r²SCAN+rVV10 run on NaCl-type SnSb finished: real permittivity ε′ at 633 nm = -34, imaginary permittivity ε″ at 633 nm = 26
r²SCAN run on Y4Rh3Au (P4/mmm) finished: real permittivity ε′ at 633 nm = -4.1, imaginary permittivity ε″ at 633 nm = 9.1
r²SCAN run on Y4Ir2Cu (R-3m) finished: real permittivity ε′ at 633 nm = -2.7, imaginary permittivity ε″ at 633 nm = 15
r²SCAN+rVV10 run on La4Ir2Ag (R-3m) finished: real permittivity ε′ at 633 nm = -4.0, imaginary permittivity ε″ at 633 nm = 13
r²SCAN run on V4CoRh4 (I4/mmm) finished: real permittivity ε′ at 633 nm = 1.3, imaginary permittivity ε″ at 633 nm = 46
r²SCAN+rVV10 run on BaLaSe2 (R-3m) finished: real permittivity ε′ at 633 nm = 1.1, imaginary permittivity ε″ at 633 nm = 2.0
r²SCAN run on Sr3Zn9Al2 (Immm) finished: real permittivity ε′ at 633 nm = -11, imaginary permittivity ε″ at 633 nm = 22
r²SCAN run on Nb7Zn6 (R-3m) finished: real permittivity ε′ at 633 nm = 0.25, imaginary permittivity ε″ at 633 nm = 28
r²SCAN run on YCu2ZnGa (Imm2) finished: real permittivity ε′ at 633 nm = -12, imaginary permittivity ε″ at 633 nm = 7.7
r²SCAN run on ScPd5Cu2 (Pbam) finished: real permittivity ε′ at 633 nm = -6.3, imaginary permittivity ε″ at 633 nm = 21
r²SCAN run on Sc4InGeN2 (P-6m2) finished: real permittivity ε′ at 633 nm = -1.3, imaginary permittivity ε″ at 633 nm = 12
r²SCAN run on BaAu2Zn5 (Immm) finished: real permittivity ε′ at 633 nm = -16, imaginary permittivity ε″ at 633 nm = 23
r²SCAN run on BaSrCa2Pt (P4/mmm) finished: real permittivity ε′ at 633 nm = -4.5, imaginary permittivity ε″ at 633 nm = 9.8
r²SCAN run on Pd2TeO6 (P4_2/mnm) finished: real permittivity ε′ at 633 nm = -1.3, imaginary permittivity ε″ at 633 nm = 4.3
r²SCAN run on Sc4Co3Pd (P4/mmm) finished: real permittivity ε′ at 633 nm = 3.9, imaginary permittivity ε″ at 633 nm = 13
r²SCAN run on Sc4Ir2Cu (R-3m) finished: real permittivity ε′ at 633 nm = 0.15, imaginary permittivity ε″ at 633 nm = 17
r²SCAN run on CuPdSe4 (P2/c) finished: real permittivity ε′ at 633 nm = 6.1, imaginary permittivity ε″ at 633 nm = 18
r²SCAN run on SrLa3Ir (Imma) finished: real permittivity ε′ at 633 nm = -2.2, imaginary permittivity ε″ at 633 nm = 17
r²SCAN run on Mg6Pt5Ga (Immm) finished: real permittivity ε′ at 633 nm = -11, imaginary permittivity ε″ at 633 nm = 15
r²SCAN run on SrYPdSe3 (Cmcm) finished: real permittivity ε′ at 633 nm = 6.1, imaginary permittivity ε″ at 633 nm = 1.7
r²SCAN run on V3WIr4 (Cmmm) finished: real permittivity ε′ at 633 nm = 13, imaginary permittivity ε″ at 633 nm = 35
r²SCAN+rVV10 run on La8GeSe3S4 (R-3m) finished: real permittivity ε′ at 633 nm = 0.21, imaginary permittivity ε″ at 633 nm = 4.7
r²SCAN run on Sc6C2AsS3 (C2/m) finished: real permittivity ε′ at 633 nm = 13, imaginary permittivity ε″ at 633 nm = 7.2
r²SCAN run on Mg2Ta2FeCoIr2 (P-4m2) finished: real permittivity ε′ at 633 nm = 12, imaginary permittivity ε″ at 633 nm = 18
r²SCAN run on CrFeB2 (Amm2) finished: real permittivity ε′ at 633 nm = 3.5, imaginary permittivity ε″ at 633 nm = 25
r²SCAN run on VNi15Si4 (P4/mmm) finished: real permittivity ε′ at 633 nm = -13, imaginary permittivity ε″ at 633 nm = 34
r²SCAN run on La3Ga4Si6 (P-3m1) finished: real permittivity ε′ at 633 nm = 3.2, imaginary permittivity ε″ at 633 nm = 18
r²SCAN run on Hf2SnP (R3m) finished: real permittivity ε′ at 633 nm = 4.0, imaginary permittivity ε″ at 633 nm = 18
r²SCAN+rVV10 run on Na2ZrSnSe4 (P2/m) finished: real permittivity ε′ at 633 nm = 1.2, imaginary permittivity ε″ at 633 nm = 6.9
r²SCAN run on Ba3Pd3In (Cmcm) finished: real permittivity ε′ at 633 nm = -1.7, imaginary permittivity ε″ at 633 nm = 11
r²SCAN run on A15 V3Si (Pm-3n) finished: real permittivity ε′ at 633 nm = 0.95, imaginary permittivity ε″ at 633 nm = 32
r²SCAN run on Ba2Ca3Al3Ge4 (P-62m) finished: real permittivity ε′ at 633 nm = 10, imaginary permittivity ε″ at 633 nm = 9.9